Calculated properties

tetragonal tungsten(VI) oxytetrachloride [I4, #79]
functional: r2SCANh
remark: the highest polar mode's
zone-center TO phonon frequency: 866 cm-1

rock-salt RbF [Fm-3m]
functional: PET-OMAD, harmonic, on a structure that the potential relaxed and DFT didn't
zone-center TO phonon frequency: 147 cm-1
lab value: zone-centre TO phonon 154 cm⁻¹

anatase (titania)
functional: BLYP
remark: the highest polar mode's
zone-center TO phonon frequency: 386 cm-1

HgTe [F-43m]
functional: revPBE+D3
zone-center TO phonon frequency: 112 cm-1
lab value: zone-centre TO phonon 118 cm⁻¹ (300 K)

B2 cesium iodide
functional: r2SCAN+D3
zone-center TO phonon frequency: 61.9 cm-1
lab value: zone-centre TO phonon 61.85 cm⁻¹ (300 K)

zinc-blende InAs [F-43m]
functional: optB86b-vdW
zone-center TO phonon frequency: 205 cm-1
lab value: zone-centre TO phonon 6.57 THz (cubic)

pyrochlore lanthanum hafnium oxide
functional: PBE
remark: the highest polar mode's
zone-center TO phonon frequency: 474 cm-1

eskolaite (chromic oxide)
functional: PBEsol+U, on the crystal relaxed again in that, with a U of 2.8 eV on Cr
remark: the highest polar mode's
zone-center TO phonon frequency: 609 cm-1

CsCl-type CsBr [Pm-3m]
functional: BLYP
zone-center TO phonon frequency: 43.9 cm-1
lab value: zone-centre TO phonon 73.8 cm⁻¹

Cs2SO4 [Pnma]
functional: PBE0
remark: the highest polar mode's
zone-center TO phonon frequency: 1157 cm-1

beta-lead difluoride
functional: HSE06
zone-center TO phonon frequency: 88.1 cm-1
lab value: zone-centre TO phonon 102 cm⁻¹ (fluorite, infrared-active F1u mode)

cubic boron nitride [F-43m, #216]
functional: optB88-vdW
zone-center TO phonon frequency: 1023 cm-1
lab value: zone-centre TO phonon 1055 cm⁻¹ (cubic, polycrystal, Raman scattering)

NaCl-type rubidium bromide
functional: optB86b-vdW
zone-center TO phonon frequency: 92.9 cm-1
lab value: zone-centre TO phonon 90 cm⁻¹ (far-infrared spectroscopy)

silicon
functional: PET-OMat, harmonic, on a structure that the potential relaxed and DFT didn't
zone-center TO phonon frequency: 506 cm-1
longitudinal-optical (LO) phonon frequency at the Brillouin zone center: 506 cm-1
lab value: zone-centre TO phonon 517 cm⁻¹ (diamond, 298 K), zone-centre LO phonon 521 cm⁻¹ (diamond, 298 K, Raman scattering)

sphalerite (zinc(II) sulfide)
functional: r2SCAN+D3
zone-center TO phonon frequency: 281 cm-1
lab value: zone-centre TO phonon 271 cm⁻¹ (zincblende, 300 K)

tetragonal Sr-122 [I4/mmm, #139]
functional: PBE+U
remark: the highest polar mode's
zone-center TO phonon frequency: 242 cm-1